First-principles data

compound & symmetry & case & method & remark & result \\
\hline
ZnO & P63mc & inversion domain boundary of the type IDB* on (10-10), with 10×10²⁰ free electrons per cm³ & r2SCAN & - & normal displacement across the fault (positive for expansion) 0.063 angstrom \\
zinc selenide & F-43m & APB on (110), after in-plane rigid-body translation from the ideal structure, free electron concentration 10×10²⁰ cm⁻³ & r2SCAN & - & normal displacement across the fault (positive for expansion) 0.281 angstrom \\
(111)-plane intrinsic stacking fault in a random Ga$_{0.833}$In$_{0.167}$As solid solution with the zinc blende structure & - & no segregation & r2SCAN & - & excess volume of the fault per unit area 0.031 angstrom \\
ISF on (111) in a chemically disordered fcc Cu$_{0.75}$Au$_{0.25}$ alloy & - & no segregation & r2SCAN & rough & excess volume of the fault per unit area 0.02 angstrom \\
zinc telluride & F-43m & hexagonal stacking band of 4 layers on (111), both interfaces combined & r2SCAN & - & normal displacement across the fault (positive for expansion) 0.069 angstrom; potential energy offset for electrons across the fault, cation-face side minus anion-face side -0.036 eV \\
the midpoint of the slip by 1/6[11-2] on (111) in a random fcc Cu0.833Ga0.167 alloy & - & without segregation & r2SCAN & rough & excess volume of the fault per unit area 0.05 angstrom \\
cadmium selenide & F-43m & (111) ESF & r2SCAN & - & normal displacement across the fault (positive for expansion) 0.003 angstrom; potential energy offset for electrons across the fault, cation-face side minus anion-face side 0.054 eV \\
ISF on (111) in a chemically disordered fcc Ag$_{0.917}$Cu$_{0.083}$ alloy & - & no segregation & r2SCAN & rough & excess volume of the fault per unit area 0.04 angstrom \\
silicon carbide & P6$_3$mc & single Shockley stacking fault (1SSF) (4,2) on the (0001) plane, 6H, Zhdanov sequence towards the Si face, in-plane biaxial tension, strain 2% & r2SCAN & - & normal displacement across the fault (positive for expansion) 0.00 angstrom; potential energy offset for electrons across the fault, cation-face side minus anion-face side -0.002 eV \\
InP & F-43m & coherent twin boundary on (111), a rotation twin, with 2×10²⁰ free holes per cm³ & r2SCAN & - & normal displacement across the fault (positive for expansion) 0.013 angstrom \\
BN & F-43m & antiphase boundary on (110), after sliding sideways from the ideal structure, under 3% tensile strain along the plane's normal, counting the work against that constant stress & r2SCAN & - & normal displacement across the fault (positive for expansion) 0.08 angstrom \\
cadmium sulfide & P6$_3$mc & IDB* inversion domain boundary on (10-10) & r2SCAN & - & normal displacement across the fault (positive for expansion) 0.099 angstrom \\
AlN & P63mc & I2 stacking fault on (0001), with 10×10²⁰ free electrons per cm³ & r2SCAN & - & normal displacement across the fault (positive for expansion) 0.005 angstrom \\
I2 intrinsic stacking fault on (0001) in a random hcp Ru$_{0.667}$Ir$_{0.333}$ alloy & - & no segregation & r2SCAN & rough & excess volume of the fault per unit area 0.08 angstrom \\
Cu3Au & Pm-3m & coherent twin boundary on (111), under 3% compressive strain along the plane's normal, counting the work against that constant stress & r2SCAN & rough & normal displacement across the fault (positive for expansion) 0.00 angstrom \\
silicon & Fd-3m & intrinsic-type stacking fault on the (111) plane, hole concentration 10×10²⁰ cm⁻³ & r2SCAN & - & normal displacement across the fault (positive for expansion) 0.04 angstrom \\
the intrinsic stacking fault on (111) in a random diamond-cubic Si0.917Ge0.083 alloy & - & without segregation & r2SCAN & - & excess volume of the fault per unit area 0.04 angstrom \\
indium arsenide & P6$_3$mc & (0001) intrinsic stacking fault with ...ABABCBCB... stacking & r2SCAN & - & normal displacement across the fault (positive for expansion) -0.013 angstrom; potential energy offset for electrons across the fault, cation-face side minus anion-face side -0.013 eV \\
AlSb & F-43m & intrinsic stacking fault on (111), under 2% tensile biaxial strain in the plane & r2SCAN & - & normal displacement across the fault (positive for expansion) 0.045 angstrom; potential energy offset for electrons across the fault, cation-face side minus anion-face side 0.013 eV \\
titanium nitride & Fm-3m & coherent twin on (111) whose composition plane is a cation layer & r2SCAN & rough & normal displacement across the fault (positive for expansion) 0.09 angstrom \\
Cu & Fm-3m & midpoint of the slip by 1/6[11-2] on (111), in a short supercell & r2SCAN & rough & normal displacement across the fault (positive for expansion) 0.06 angstrom \\
InN & P63mc & I1 stacking fault on (0001), under 2% tensile biaxial strain in the plane & r2SCAN & - & normal displacement across the fault (positive for expansion) 0.032 angstrom; potential energy offset for electrons across the fault, cation-face side minus anion-face side -0.136 eV \\
Os & P63/mmc & extrinsic stacking fault on (0001) & r2SCAN & rough & normal displacement across the fault (positive for expansion) 0.12 angstrom \\
TaSi2 & P6222 & stacking fault on (0001), with a shift of 1/6[2-1-10] & r2SCAN & rough & normal displacement across the fault (positive for expansion) 0.12 angstrom \\